Within DFT (PBE), NbHf$_{3}$O$_{8}$ (P2/m) (+3% uniaxial deformation along [010], cell otherwise fixed) is found to have an energy relative to the unstrained cell of 14.10 meV/atom and a uniaxial stress, positive in tension of 12.02 GPa. calcium boride (Pm-3m) (+2.4% (110) biaxial strain) was studied in r²SCAN+rVV10, where its energy relative to the unstrained cell equals 10.53 meV/atom and its mean in-plane stress, positive in tension equals 6.717 GPa. Within DFT (LDA), Sn2PI (Pmc21) (-0.75% biaxial strain in the (100) plane) (remark: doubtful: it includes the strain energy of another functional's geometry) is found to have an energy relative to the unstrained cell of -1.672 meV/atom. Within PET-OMAD-S (machine-learned potential), In$_{2}$SbBi (R3m) (+0.8% (0001) biaxial strain) is found to have an energy relative to the unstrained cell of 1.107 meV/atom and a mean in-plane stress, positive in tension of 0.604 GPa. Cs$_{2}$SbCl$_{6}$ (I4$_{1}$/amd) (-3% (100) biaxial strain) was studied in DFT (PBEsol), where its energy relative to the unstrained cell equals 4.389 meV/atom and its mean in-plane stress, positive in tension equals -0.768 GPa. Within DFT (PBE), MgZnSi$_{2}$N$_{4}$ (P2$_{1}$) (-4.5% [001] uniaxial strain) is found to have an energy relative to the unstrained cell of 18.27 meV/atom and a uniaxial stress, positive in tension of -12.20 GPa. Within DFT (PBE), ordered Zr$_{0.5}$Ti$_{0.5}$O$_{2}$ (Pmma) (-3% (001) biaxial strain) is found to have an energy relative to the unstrained cell of 18.57 meV/atom and a mean in-plane stress, positive in tension of -7.535 GPa. Within DFT (r2SCAN), monoclinic zirconium(IV) oxide (-1% [010] uniaxial strain) (remark: doubtful: it includes the strain energy of another functional's geometry) is found to have an energy relative to the unstrained cell of 1.353 meV/atom. alpha-quartz silicon(IV) oxide (+2% biaxial (0001) strain at constant perpendicular cell length) was studied in rev-vdW-DF2, where its energy relative to the unstrained cell equals 3.510 meV/atom and its mean in-plane stress, positive in tension equals 2.408 GPa. Within PET-OMat-S (machine-learned potential), La$_{4}$FeCuO$_{8}$ (Cmmm) (+1.6% biaxial (010) strain at constant perpendicular cell length) is found to have an energy relative to the unstrained cell of 7.531 meV/atom and a mean in-plane stress, positive in tension of 4.944 GPa. Within PET-MAD-S 1.6 (machine-learned potential), Ta$_{2}$Nb$_{3}$VN$_{6}$ (P3m1) (+3% [1-100] uniaxial strain) is found to have an energy relative to the unstrained cell of 14.22 meV/atom and a uniaxial stress, positive in tension of 14.17 GPa. Sn5SbAs6 (Cm) (+0.5% biaxial strain in the (100) plane) was studied in PET-OMAD-S (machine-learned potential), where its energy relative to the unstrained cell equals 0.256 meV/atom and its mean in-plane stress, positive in tension equals 0.328 GPa.